Within DFT-r2SCAN, orthorhombic CeScSe3 (Cmcm) is found to have a magnetic moment per atom of 0.2 μB per atom. orthorhombic Ti8CrGe2 (Immm) was studied in DFT-r2SCAN, where its magnetic moment per atom equals 0.0 μB per atom. Within r2SCAN+U, tetragonal ScHfWO6 (P4_2nm) is found to have a magnetic moment per atom of 0.0 μB per atom. Within r2SCAN+U+rVV10, Li2MnSnCl8 (P2/m) is found to have a magnetic moment per atom of 0.0 μB per atom. Within DFT-r2SCAN, tetragonal CrPd6Te (P4/mmm) is found to have a magnetic moment per atom of 0.0 μB per atom. Within r2SCAN+U, CuPd3F9 (Cc) is found to have a magnetic moment per atom of 0.0 μB per atom. Cs4LiNp3O12 (I4/mmm) was studied in r2SCAN+U, where its magnetic moment per atom equals 0.0 μB per atom. monoclinic CuMn2F9 (C2/m) was studied in r2SCAN+U, where its magnetic moment per atom equals 0.5 μB per atom. rhombohedral Sc2FeAl3 (R-3m) was studied in DFT-r2SCAN, where its magnetic moment per atom equals 0.5 μB per atom. Rb4AmF10 (C2/m) was studied in DFT-r2SCAN, where its magnetic moment per atom equals 0.3 μB per atom. MgCo4(P2O7)4 (P1) was studied in r2SCAN+U, where its magnetic moment per atom equals 0.0 μB per atom. monoclinic BiCrBr6 (C2) was studied in r2SCAN+U+rVV10, where its magnetic moment per atom equals 0.4 μB per atom. Within DFT-r2SCAN, tetragonal Li5Ce5Si4N12 (P-4b2) is found to have a magnetic moment per atom of 0.2 μB per atom. tetragonal ZrV2Ga4 (I4/mmm) was studied in DFT-r2SCAN, where its magnetic moment per atom equals 0.0 μB per atom. orthorhombic Ca2Y (Cmcm) was studied in DFT-r2SCAN, where its magnetic moment per atom equals 0.0 μB per atom. tetragonal Ti2CrMn5B2 (P4/mbm) was studied in DFT-r2SCAN, where its magnetic moment per atom equals 0.6 μB per atom.